| Compound | Symmetry | Case | experimental value | Functional | Remark | Result |
|---|---|---|---|---|---|---|
| CrN₂W | Cm, monoclinic | Mo(Cr), 1 in 8 | - | DFT-PBEsol | - | lattice parameter along the a axis 4.919 Å; unit-cell parameter b 2.857 Å; unit cell dimension c 5.570 Å; average distance from the dopant site to its 6 nearest neighbors 2.149 Å; change in cell volume per atom 0.769 % |
| F₈SrY₂ | C2/m, monoclinic | - | - | PET-MAD-S 1.6 (machine-learned potential) | - | mean atomic volume 13.2 Å³ per atom |
| Mg₆SSe₂Te₃ | C2/m, monoclinic | - | - | DFT-PBEsol | doubtful | ε_s 31.8 |
| BeH₂ (beryllium hydride) | I-42d, tetragonal | neutral Hᵢ, 48-atom cell, Be-rich | - | rev-vdW-DF2 | doubtful: it includes the strain energy of another functional's geometry | defect formation energy 2.66 eV |
| Al₂AsIn₂PSb₂ | Cmm2, orthorhombic | - | - | DFT-HSE06 | - | calculated band-gap energy 0.90 eV |
| AlAsIn₄Sb₄ | Imm2, orthorhombic | - | - | DFT-r2SCAN | doubtful: the gap is so narrow that the bands may be inverted | directionally averaged hole effective mass (harmonic mean) 0.058 m0 |
| LaPO4 | P21/c | N substituting for O (site 2 of 4), 1 in 16 | - | DFT-HSE06 | - | lattice parameter along the a axis 6.534 Å; unit-cell parameter b 7.144 Å; unit cell dimension c 8.301 Å; mean separation between the doped site and its nearest neighbour (NN) 1.627 Å; change in cell volume per atom 0.949 % |
| Ni₂ScZr | Fm-3m, cubic | - | - | r2SCAN+rVV10 | - | density of states within about 0.2 eV of the Fermi energy 0.804 states/eV per atom; average band velocity magnitude at E_F 4.151 10⁵ m/s |
| PuP | Fm-3m | - | a = 5.663 Å (NaCl type), density = 9.85 g/cm³ (fcc) | DFT-PBEsol | - | lattice parameter along the a axis 5.573 Å; density 10.56 g/cc; mean NN distance 2.786 Å; mean bond length at the P site for 6-fold coordination 2.786 Å |
| AlAs₃GaIn | P3m1, trigonal | (11-20) face, 8.2 Å film | - | DFT-HSE06 | - | calculated band-gap energy 1.77 eV |
| CoF₆Os | R-3, rhombohedral | (11-20) face, 10.4 Å film | - | DFT-HSE06 | - | EA 6.29 eV |
| BaPdP | P63/mmc | (11-20) surface, 8.3 Å film | - | HISS+SOC | - | ionization energy 3.27 eV |
| Ga₃La₂SnZn₄ | P-4m2, tetragonal | - | - | DFT-r2SCAN | - | lattice parameter along the a axis 4.379 Å; unit cell dimension c 10.63 Å |
| Ca2PtAl3 | R-3m | Mg substituting for Ca, 12.5% Mg | - | DFT-PBEsol | - | density of states within about 0.4 eV of the Fermi energy 0.450 states/eV per atom |
| A15 GeV₃ | - | Mo(V), 16.7% Mo | - | LAK | - | density of states within about 0.4 eV of the Fermi energy 0.987 states/eV per atom |
| As₄Ba₂Fe₂OTi₂ | Fmmm, orthorhombic | S(As) (next to 4 Ti), 1 in 12 | - | DFT-r2SCAN | - | lattice parameter along the a axis 5.651 Å; unit-cell parameter b 5.654 Å; unit cell dimension c 26.98 Å; average distance from the dopant site to its 4 nearest neighbors 2.630 Å; change in cell volume per atom -0.805 % |
| HgS₂Te₃Zn₄ | R3m, rhombohedral | - | - | DFT-HSE06 | doubtful: it includes the strain energy of another functional's geometry | formation energy from the elements -0.57 eV/atom |
| NbCrN | P4/nmm | (110) surface, 4.2 Å film | - | mBEEF | - | density of states within about 0.2 eV of the Fermi energy 0.532 states/eV per atom |
| zircon-type yttrium orthovanadate | - | Cr(V), 1 in 8 | - | BEEF-vdW | doubtful: it includes the strain energy of another functional's geometry | ΔE_sub 2.57 eV |
| Zr2Al3 | Fdd2 | (100) surface, 11.9 Å film | - | DFT-HSE06 | doubtful: it includes the strain energy of another functional's geometry | surface formation energy 1.89 J/m² |
| AsCoNb₄ | P4/mcc, tetragonal | (101) face, 3.9 Å film | - | vdW-DF-C09 | doubtful: it includes the strain energy of another functional's geometry | surface formation energy 2.44 J/m² |
| tetragonal WO3 | P4/ncc | Ru substituting for W, 1 in 8 | - | DFT-r2SCAN | - | lattice parameter along the a axis 5.211 Å; unit cell dimension c 7.920 Å; average distance from the dopant site to its 5 nearest neighbors 1.854 Å; change in cell volume per atom -0.719 % |
| cristobalite-like GeSe2 | I-42d | Zn substituting for Ge, 10% Zn | - | DFT-PBEsol | doubtful: the moment doesn't fit the electron count, so bands are partly filled on this k-mesh | total magnetic moment per cell 1.064 μB; largest atomic spin magnetic moment 0.093 μB |
| CrSbSe | P2₁3, cubic | - | - | DFT-PBEsol | - | magnetic moment per atom 1.00 μB per atom |